When BaLa2CuS5 (I4/mcm) is calculated with PET-OMat-S (machine-learned potential), the shear modulus (Hill average) is 26.42 GPa, the Young's modulus (Hill average) is 68.79 GPa, the elastic constant C11 is 90.86 GPa, the elastic constant C12 is 47.11 GPa, the elastic constant C13 is 37.72 GPa and the elastic constant C33 is 94.07 GPa.
When Li3AgSc4Se8 (P-3m1) (on the lattice of Li3AgLu4Se8) is calculated with PET-OMAD-S (machine-learned potential), the shear modulus (Hill average) is 23.54 GPa, the Young's modulus (Hill average) is 58.48 GPa, the elastic constant C11 is 84.29 GPa, the elastic constant C12 is 23.61 GPa, the elastic constant C13 is 12.83 GPa and the elastic constant C33 is 75.01 GPa.
We ran rVV10 on C3I3N3 (R-3c) and found that its shear modulus (Hill average) is 8.57 GPa, its Young's modulus (Hill average) is 22.11 GPa and its Poisson's ratio (Hill average) is 0.290.
We ran MACE-MPA-0 (machine-learned potential) on SrPbMo2O8 (I-4) and found that its shear modulus (Hill average) is 25.46 GPa, its Young's modulus (Hill average) is 67.87 GPa, its elastic constant C11 is 103.5 GPa, its elastic constant C12 is 56.84 GPa, its elastic constant C13 is 49.11 GPa and its elastic constant C33 is 94.02 GPa.
We ran PET-OMat-S+D3(BJ) (machine-learned potential) on Cd5MgTe5S (Cm) and found that its shear modulus (Hill average) is 21.79 GPa, its Young's modulus (Hill average) is 55.86 GPa, its Poisson's ratio (Hill average) is 0.282, its longitudinal speed of sound in a polycrystal is 3.281 km/s, its transverse speed of sound in a polycrystal is 1.809 km/s and its elastic Debye temperature is 202.3 K.
When V4Zr (I4/m) is calculated with PET-OMat-S (machine-learned potential), the shear modulus (Hill average) is 16.92 GPa, the Young's modulus (Hill average) is 48.67 GPa, the elastic constant C11 is 157.7 GPa, the elastic constant C12 is 133.9 GPa, the elastic constant C13 is 98.85 GPa and the elastic constant C33 is 200.5 GPa.
When Y6ScGaN8 (P2/m) is calculated with PET-OMAD-S (machine-learned potential), the shear modulus (Hill average) is 99.69 GPa, the Young's modulus (Hill average) is 249.5 GPa, the Poisson's ratio (Hill average) is 0.252, the longitudinal speed of sound in a polycrystal is 7.119 km/s, the transverse speed of sound in a polycrystal is 4.101 km/s and the elastic Debye temperature is 572.1 K.
We ran EAM (force field) on TiCu6Al6 (Immm) and found that its shear modulus (Hill average) is 23.53 GPa, its Young's modulus (Hill average) is 64.68 GPa, its Poisson's ratio (Hill average) is 0.374, its longitudinal speed of sound in a polycrystal is 4.854 km/s, its transverse speed of sound in a polycrystal is 2.175 km/s and its elastic Debye temperature is 295.0 K.
When Al5PAs3Sb (Imm2) (on the lattice of Ga5PAs3Sb) is calculated with PBEsol, the shear modulus (Hill average) is 37.77 GPa, the Young's modulus (Hill average) is 96.83 GPa, the Poisson's ratio (Hill average) is 0.282, the longitudinal speed of sound in a polycrystal is 5.823 km/s and the transverse speed of sound in a polycrystal is 3.210 km/s.
When NbMoO5 (P4/nmm) is calculated with MACE-MPA-0 (machine-learned potential), the shear modulus (Hill average) is 32.99 GPa, the Young's modulus (Hill average) is 87.19 GPa, the elastic constant C11 is 138.3 GPa, the elastic constant C12 is 69.41 GPa, the elastic constant C13 is 52.36 GPa and the elastic constant C33 is 114.9 GPa.
We ran MACE-MPA-0 (machine-learned potential) on CsRbAgBi (P21/m) and found that its shear modulus (Hill average) is 6.88 GPa, its Young's modulus (Hill average) is 17.77 GPa, its Poisson's ratio (Hill average) is 0.291, its longitudinal speed of sound in a polycrystal is 2.115 km/s, its transverse speed of sound in a polycrystal is 1.149 km/s and its elastic Debye temperature is 109.2 K.
We ran PET-OMat-S (machine-learned potential) on Co3Al2Si (P-3m1) and found that its shear modulus (Hill average) is 76.12 GPa, its Young's modulus (Hill average) is 201.0 GPa, its elastic constant C11 is 324.2 GPa, its elastic constant C12 is 137.8 GPa, its elastic constant C13 is 101.0 GPa and its elastic constant C33 is 352.9 GPa.
When TaNbRu3 (Cmmm) is calculated with PET-MAD-S 1.6 (machine-learned potential), the shear modulus (Hill average) is 82.13 GPa, the Young's modulus (Hill average) is 216.9 GPa, the highest zone-centre vibration of the computed cell is 255.5 cm⁻¹, the energy relative to the Cmcm order is -0.230 meV/atom, the Poisson's ratio (Hill average) is 0.321 and the longitudinal speed of sound in a polycrystal is 5.045 km/s.
We ran MACE-MPA-0 (machine-learned potential) on Ag6O2ClBr (Cmmm) (remark: doubtful) and found that its shear modulus (Hill average) is 8.43 GPa, its Young's modulus (Hill average) is 24.15 GPa, its Poisson's ratio (Hill average) is 0.432, its longitudinal speed of sound in a polycrystal is 3.167 km/s, its transverse speed of sound in a polycrystal is 1.092 km/s and its elastic Debye temperature is 139.4 K.
We ran SevenNet-l3i5 (machine-learned potential) on PtAuO2 (P2/m) and found that its shear modulus (Hill average) is 30.33 GPa, its Young's modulus (Hill average) is 83.05 GPa, its Poisson's ratio (Hill average) is 0.369, its longitudinal speed of sound in a polycrystal is 3.486 km/s, its transverse speed of sound in a polycrystal is 1.587 km/s and its elastic Debye temperature is 217.8 K.
When Zr3NbTa6Si8 (P1) is calculated with MACE-MPA-0 (machine-learned potential), the shear modulus (Hill average) is 107.6 GPa, the Young's modulus (Hill average) is 272.3 GPa, the Poisson's ratio (Hill average) is 0.265, the longitudinal speed of sound in a polycrystal is 6.007 km/s, the transverse speed of sound in a polycrystal is 3.394 km/s and the elastic Debye temperature is 440.9 K.
We ran PET-MAD-S 1.6 (machine-learned potential) on Sc2Ag2Cu2InGa (P-4m2) and found that its shear modulus (Hill average) is 31.76 GPa, its Young's modulus (Hill average) is 85.33 GPa, its elastic constant C11 is 150.4 GPa, its elastic constant C12 is 39.62 GPa, its elastic constant C13 is 81.25 GPa and its elastic constant C33 is 111.6 GPa.
We ran SevenNet-0+D3(BJ) (machine-learned potential) on KSbCl4 (C2/m) and found that its shear modulus (Hill average) is 8.30 GPa, its Young's modulus (Hill average) is 21.40 GPa and its Poisson's ratio (Hill average) is 0.289.
We ran PET-OMat-S (machine-learned potential) on Ti3Ge (Pm-3n) and found that its shear modulus (Hill average) is 46.72 GPa, its Young's modulus (Hill average) is 123.5 GPa, its elastic constant C11 is 192.4 GPa, its elastic constant C12 is 76.82 GPa, its elastic constant C44 is 40.52 GPa and its Poisson's ratio (Hill average) is 0.322.
We ran PET-OMat-S (machine-learned potential) on HoFe3Zn2 (P6/mmm) and found that its shear modulus (Hill average) is 52.83 GPa, its Young's modulus (Hill average) is 133.1 GPa, its elastic constant C11 is 153.8 GPa, its elastic constant C12 is 59.49 GPa, its elastic constant C13 is 54.84 GPa and its elastic constant C33 is 187.9 GPa.
When HgInAsS (R3m) is calculated with PET-MAD-S 1.6 (machine-learned potential), the shear modulus (Hill average) is 19.68 GPa, the Young's modulus (Hill average) is 52.64 GPa, the elastic constant C11 is 82.24 GPa, the elastic constant C12 is 38.27 GPa, the elastic constant C13 is 36.61 GPa and the elastic constant C33 is 99.72 GPa.
We ran PBEsol on Co2WSi3 (P-4m2) and found that its shear modulus (Hill average) is 108.0 GPa, its Young's modulus (Hill average) is 277.7 GPa, its elastic constant C11 is 388.2 GPa, its elastic constant C12 is 109.1 GPa, its elastic constant C13 is 145.8 GPa and its elastic constant C33 is 367.4 GPa.
When Ga5Al2P3Sb4 (R3m) is calculated with SevenNet-0 (machine-learned potential), the shear modulus (Hill average) is 16.99 GPa, the Young's modulus (Hill average) is 45.46 GPa, the elastic constant C11 is 73.25 GPa, the elastic constant C12 is 34.01 GPa, the elastic constant C13 is 29.77 GPa and the elastic constant C33 is 87.60 GPa.
We ran PBEsol on Co4InNi (P-6m2) and found that its shear modulus (Hill average) is 79.29 GPa, its Young's modulus (Hill average) is 207.3 GPa, its elastic constant C11 is 279.2 GPa, its elastic constant C12 is 143.6 GPa, its elastic constant C13 is 113.8 GPa and its elastic constant C33 is 310.6 GPa.